DFT results

When the (10-10) surface plane of ThPtIn [No. 189] (6.5 Å film) is calculated with HSE06, the workfunction is 3.13 eV.
When the (11-20) surface plane of Zr₄InSiC₂ [No. 187] (5.0 Å film) is calculated with PBEsol, the workfunction is 3.46 eV.
When the (10-10) surface plane of Y₂SnN [No. 194] (15.1 Å film) is calculated with r2SCAN, the workfunction is 3.35 eV.
We ran BLYP on the (11-20) surface plane of ZrTiAs₂ [No. 160] (7.3 Å film) and found that its workfunction is 3.63 eV.
We ran PBEsol on the (100) surface of IrRh2Co4 [C2/m] (4.2 Å film) and found that its workfunction is 4.73 eV.
We ran optB88-vdW on the (11-20) surface plane of Pt₂CuZn [No. 166] (4.1 Å film) and found that its workfunction is 5.07 eV.
We ran HSE03 on a free-standing 2D crystal of Hf₂ZrTiTe₈ [No. 12] (1 layer) (remark: doubtful) and found that its workfunction is 4.81 eV.
When the (001) surface of Sc2NiAl4Ge2 [I4/mmm] (9.3 Å film) is calculated with r2SCAN, the workfunction is 3.20 eV.
We ran r2SCAN+D3(BJ)-ATM on the (110) surface plane of VMo [No. 227] (17.2 Å film) and found that its workfunction is 4.72 eV.
We ran HSE12s on the (010) surface plane of BaCu₂Ga₅ [No. 71] (7.1 Å film) and found that its workfunction is 3.66 eV.
We ran HSE06 on the (11-20) surface plane of Mg₃Hf₂ [No. 166] (11.1 Å film) and found that its workfunction is 3.33 eV.
We ran r2SCAN on a (110) surface slab of WMoPt₄ (about 8 Å thick) and found that its workfunction is 5.04 eV.
When a (001) surface slab of Ti₂Co₇ (about 12 Å thick, with Ni for the outermost Co) is calculated with PBEsol, the workfunction is 4.97 eV.
We ran r2SCAN+SOC on the (110) surface of Pd8Au2Te [C2/m] (11.6 Å film) and found that its workfunction is 4.85 eV.
We ran LDA on a free-standing 2D crystal of Si₂Te₃ [No. 162] (1 layer) and found that its workfunction is 4.90 eV.
We ran PBEsol on the (11-20) surface plane of BaSrZnAl [No. 160] (8.9 Å film) and found that its workfunction is 2.90 eV.
When a (110) surface slab of HfPtPb (about 11 Å thick, with Ge for the outermost Pb) is calculated with PBEsol, the workfunction is 4.16 eV.
When the (100) surface plane of SrPd₂GaSi [No. 129] (6.4 Å film) is calculated with r2SCAN, the workfunction is 3.47 eV.
When the (100) surface plane of YIrPtSi₂ [No. 129] (10.2 Å film) is calculated with r2SCAN+D3(BJ)-ATM, the workfunction is 4.44 eV.
When a (110) surface slab of HfTi₂Se (about 10 Å thick (on the ordered crystal's own axes), with Mo for the outermost Ti) is calculated with r2SCAN, the workfunction is 3.54 eV.
When a free-standing 2D crystal of Bi₃Te₄ is calculated with vdW-DF-C09, the workfunction is 4.44 eV.
When the (11-20) surface plane of CaYTeSe [No. 160] (8.4 Å film) is calculated with LDA, the workfunction is 3.18 eV.
We ran r2SCAN on a (001) surface slab of Ca₈Mg₂Rh (about 13 Å thick (on the ordered crystal's own axes), with Sr for the outermost Ca) and found that its workfunction is 2.69 eV.
We ran r2SCAN+SOC on the (100) surface plane of BaZn₂AsSb [No. 129] (9.7 Å film) and found that its workfunction is 3.42 eV.